First-principles data

Compound; Case; Functional; Mean Ni-C bond length [Å]; Shortest intermolecular C-H contact [Å]; Shortest intermolecular H-H contact [Å]; Shortest intermolecular C-C contact [Å]
solid Ni(C9H21Si2)2 (C9H21Si2 has SMILES C[Si](C)(C)C=C[CH-][Si](C)(C)C); ordered representation of a disordered molecular crystal, in space group P21/c, primitive cell containing 4 formula units; rev-vdW-DF2; 2.009; 2.70; 2.18; 3.48